Calculated properties

| compound | space group | case | theory | remark | formation energy [eV] |
|---|---|---|---|---|---|
| monoclinic NiPdGeSi | Pm, #6 | point defect Ge(Pd)× (site 1 of 2), 32-atom supercell, elemental reference states | DFT-PBE | doubtful: it includes the strain energy of another functional's geometry | 2.88 |
| cubic Na2CdPb intermetallic | F-43m, #216 | point defect Cd(Pb)×, 32-atom supercell, elemental reference states | DFT-r2SCAN | - | 0.32 |